Simulation summary

compound & system & theory & remark & stable charge state q at E_F = E_V (amorphous Si₃N₄) [e] & stable defect charge for the Fermi level at the bottom of the conduction band of amorphous Si₃N₄ [e] \\
\hline
O_i near the SiO₂/Si₃N₄ interface & 3.0 Å deep in the amorphous SiO₂ measured from interface #1, number of Si bonds 2 for charge 0 e and 2 for charge -2 e & HSE06 hybrid DFT & one site in one model; shallow levels aren't counted; the defect moves or rebonds away from this site & 0.00 & -2 \\